Computed values

Compound & Space group & Case & Theory & Remark & Result & experimental value \\
\hline
TiSi2C3 & Cm, No. 8 & neutral native C interstitial (C_i), 48 atoms per supercell, pure elements as reference & DFT-PBEsol & - & formation energy 1.45 eV & - \\
(11-20)-oriented MgScS2 surface & R-3m, No. 166 & slab thickness = 5.4 Å & PET-OMat-S (machine-learned potential) & - & surface energy 0.98 J/m2 & - \\
(110)-oriented Ti8C2N3 surface & C2/m, No. 12 & slab thickness = 15.3 Å & DFT-HSE06 & - & calculated band gap 0.00 eV & - \\
corundum-type Ti2O3 & R-3c, No. 167 & Hf substituting for Ti (Hf_Ti), substitution level 1/16 & GFN1-xTB (tight binding) & - & density of states within about 0.4 eV of the Fermi level 1.581 states/eV per atom & - \\
CoAg2Al2 & Fmmm, No. 69 & - & DFT-r2SCAN & - & net magnetic moment 0.38 μB/atom & - \\
B6N3P2As & P3m1 & neutral N-on-P antisite (site 2 of 2), 48-atom cell & GFN1-xTB (tight binding) & - & density of states within about 0.4 eV of the Fermi level 0.025 states/eV per atom & - \\
Sc2GeSb2Te7 & P-3m1, No. 164 & neutral Sb-on-Sc antisite (Sb_Sc), 36 atoms per supercell & rVV10 & - & calculated widest gap near the Fermi level 0.212 eV; calculated gap between filled and empty levels 0.212 eV & - \\
(10-10)-oriented MgYNi2Ga2 surface & P-3m1, No. 164 & slab thickness = 7.2 Å & vdW-DF2 & - & density of states within about 0.2 eV of the Fermi level 0.581 states/eV per atom & - \\
SrRh2Zn2 & I4/mmm & (100) surface, 6.4 Å film & MACE-MPA-0 (machine-learned potential) & - & surface energy 0.96 J/m2 & - \\
(001)-oriented rock-salt AgCl surface & Fm-3m, No. 225 & slab thickness = 13.6 Å & TPSS & - & ionization energy 5.37 eV & AgCl (Fm-3m): ionisation energy 7.55 eV (UPS) \\
InAlTe3 & P21/c & (100) surface, 12.4 Å film & DFT-r2SCAN & - & electron affinity 4.46 eV & - \\
(010)-oriented SrMg5In2 surface & Immm, No. 71 & slab thickness = 8.7 Å & DFT-r2SCAN & doubtful & density of states within about 0.2 eV of the Fermi level 0.485 states/eV per atom & - \\
(001)-oriented TaNbGe surface & Pnma, No. 62 & slab thickness = 12.7 Å & DFT-r2SCAN & - & work function 4.27 eV & - \\
Cd3Zn2Se2Te3 & Cm & In substituting for Cd (next to 4 Se), 1 in 9 & DFT-r2SCAN & doubtful: the moment doesn't fit the electron count, so bands are partly filled on this k-mesh & net spin moment of the cell 0.778 μB; largest spin moment on one atom 0.180 μB & - \\
Au3Cu2Ge & P4/mmm & - & DFT (LDA) & - & density of states within about 0.2 eV of the Fermi level 0.321 states/eV per atom & - \\
Pb7STe6 & C2/m & Sn substituting for Pb (site 4 of 4), 1 in 21 & SCAN+rVV10 & doubtful: it includes the strain energy of another functional's geometry & substitution energy 0.32 eV & - \\
δ-Ni2Al3 & P-3m1, No. 164 & - & DFT-PBEsol & - & density of states within about 0.4 eV of the Fermi level 0.287 states/eV per atom & - \\
(010)-oriented Pd7In3 surface & C2/m, No. 12 & slab thickness = 8.2 Å & DFT-r2SCAN & - & surface energy 1.42 J/m2 & - \\
CoAu2Zn5 & I4/mmm & (100) surface, 7.9 Å film & DFT-HSE06 & doubtful: it includes the strain energy of another functional's geometry & surface energy 1.11 J/m2 & - \\
Pt8Cu & I4/mmm & - & DFT-r2SCAN & - & density of states within about 0.4 eV of the Fermi level 1.210 states/eV per atom & - \\
NaPSe3 & P-1, No. 2 & - & DFT-PBEsol & - & static dielectric constant 11.9 & - \\
(100)-oriented Hf2CoGe2 surface & P4/mbm, No. 127 & slab thickness = 12.4 Å & r²SCAN+rVV10 & - & work function 3.87 eV & - \\
CsLaTeS & P1 & - & DFT-HSE06 & - & energy of mixing from CsLaS2 and CsLaTe2 in the R-3m structure 25.58 meV/atom & - \\
CdSbP & C2, No. 5 & - & DFT-r2SCAN & - & lattice constant a 4.776 Å; lattice constant b 11.59 Å; lattice constant c 6.252 Å & - \\
Cd4Se3Te & P3m1, No. 156 & - & DFT-HSE06 & - & calculated widest gap near the Fermi level 0.823 eV; calculated gap between filled and empty levels 0.823 eV & - \\
L12 TiAl3 & Pm-3m & Hf substituting for Ti, 1 in 8 & WC & - & density of states within about 0.4 eV of the Fermi level 0.544 states/eV per atom & - \\
BaPbIn4O8 & P2/m, No. 10 & - & DFT-PBEsol & - & formation energy -1.63 eV/atom & - \\
CaIn3Bi2 & C2/c, No. 15 & - & DFT-PBEsol & - & lattice constant a 11.67 Å; lattice constant b 6.594 Å; lattice constant c 9.696 Å; density 7.899 g/cm³; mean distance to the nearest neighbour 3.144 Å; β of the conventional cell 115.2 ° & - \\
Zr4Co7Ge6 & Im-3m, No. 229 & Ag substituting for Zr (Ag_Zr), substitution level 1/8 & AM05 & - & density of states within about 0.4 eV of the Fermi level 0.523 states/eV per atom & - \\
RhNiCu2 & I-4m2 & (100) surface, 7.3 Å film & DFT-PBEsol & - & work function 4.98 eV & - \\
HfZrTi4N6 & Cm, No. 8 & - & AM05 & - & calculated band gap 0.00 eV & - \\
(010)-oriented La2PdNiCu surface & P2_1/m, No. 11 & slab thickness = 4.1 Å & DFT-PBEsol & - & density of states within about 0.2 eV of the Fermi level 0.891 states/eV per atom & - \\